First-principles data

At the r2SCAN level, an In atom (bonded to 6 O; 2.59 Å from the defect) at interstitial H (charge +1; as a hydroxyl; nearest metals In at 2.6 Å, In at 2.6 Å, In at 2.9 Å, In at 3.4 Å and In at 3.5 Å) in amorphous In-Zn-O with In:Zn = 2:1 (remark: not checked against measurements; a learned potential made the glass; without the cell's charged background, about 0.2 eV higher per unit of positive charge; with the core hole its sign may differ) shows a ΔEB(In 1s, initial state) with respect to the pristine-film In average of 0.28 eV and an initial-state indium 1s core-electron binding energy minus that of the same atom without the defect of 0.29 eV. At the r2SCAN level, an In atom (bonded to 5 O; to 6 O without the defect; 3.42 Å from the defect) at interstitial H (charge +1; as a hydroxyl; nearest metals Ga at 2.3 Å, Ga at 2.4 Å, In at 2.8 Å, Ga at 3.0 Å and Ga at 3.0 Å) in amorphous In-Ga-O with In:Ga = 1:2 (remark: not checked against measurements; a learned potential made the glass; without the cell's charged background, about 0.2 eV higher per unit of positive charge; with the core hole its sign may differ) shows a ΔEB(In 1s, initial state) with respect to the pristine-film In average of 0.28 eV and an initial-state indium 1s core-electron binding energy minus that of the same atom without the defect of 0.06 eV. According to r2SCAN, an In atom (bonded to 5 O; 2.50 Å from the defect) at an O vacancy holding two H (charge 0; as two H on metals; the missing O was bonded to 3 In; nearest metals In at 1.8 Å, In at 2.3 Å, In at 2.4 Å, In at 3.1 Å and In at 3.3 Å) in amorphous In-Zn oxide (In:Zn = 5:1) (remark: not checked against measurements; a learned potential made the glass; with the core hole its sign may differ) has a ΔEB(In 1s, initial state) with respect to the pristine-film In average of -0.10 eV and an initial-state indium 1s core-electron binding energy minus that of the same atom without the defect of 0.12 eV. At the r2SCAN level, an In atom (bonded to 6 O; 3.70 Å from the defect) at an O vacancy holding two H (charge +2; as one H on metal and a hydroxyl; the missing O was bonded to 1 In and 2 Ga; nearest metals Ga at 1.9 Å, In at 2.1 Å, Ga at 2.5 Å, In at 3.1 Å and Ga at 3.5 Å) in a-InGaZnO (In:Ga:Zn = 2:3:1) (remark: not checked against measurements; a learned potential made the glass; without the cell's charged background, about 0.2 eV higher per unit of positive charge; with the core hole its sign may differ) shows a ΔEB(In 1s, initial state) with respect to the pristine-film In average of 0.43 eV and an initial-state indium 1s core-electron binding energy minus that of the same atom without the defect of 0.34 eV. According to r2SCAN, an In atom (bonded to 6 O; 3.94 Å from the defect) at an O vacancy (charge 0; the missing O was bonded to 3 In and 1 Ga; nearest metals In at 1.5 Å, In at 2.4 Å, Ga at 2.5 Å, In at 2.6 Å and In at 2.8 Å) in amorphous In-Ga-O with In:Ga = 3:1 (remark: not checked against measurements; a learned potential made the glass; it may ionize in a larger cell; includes a lasting rearrangement of the glass; with the core hole its sign may differ) has a ΔEB(In 1s, initial state) with respect to the pristine-film In average of 0.10 eV and an initial-state indium 1s core-electron binding energy minus that of the same atom without the defect of -0.10 eV. According to r2SCAN, an In atom (bonded to 5 O; 3.38 Å from the defect) at an O vacancy (charge +2; the missing O was bonded to 3 In; nearest metals In at 2.3 Å, In at 2.4 Å, In at 2.5 Å, Zn at 3.2 Å and In at 3.4 Å) in a-InGaZnO (In:Ga:Zn = 2:1:2) (remark: not checked against measurements; a learned potential made the glass; includes a lasting rearrangement of the glass; without the cell's charged background, about 0.2 eV higher per unit of positive charge; with the core hole its sign may differ) has a ΔEB(In 1s, initial state) with respect to the pristine-film In average of -0.17 eV and an initial-state indium 1s core-electron binding energy minus that of the same atom without the defect of 0.07 eV. At the r2SCAN level, an In atom (bonded to 5 O; 3.14 Å from the defect) at an O vacancy holding one H (charge +1; as H on metal; the missing O was bonded to 2 In, 1 Ga and 1 Zn; nearest metals Ga at 1.8 Å, Zn at 2.3 Å, In at 2.6 Å, In at 2.9 Å and In at 3.1 Å) in a-InGaZnO (In:Ga:Zn = 3:1:1) (remark: not checked against measurements; a learned potential made the glass; without the cell's charged background, about 0.2 eV higher per unit of positive charge; with the core hole its sign may differ) shows a ΔEB(In 1s, initial state) with respect to the pristine-film In average of 0.39 eV and an initial-state indium 1s core-electron binding energy minus that of the same atom without the defect of -0.07 eV.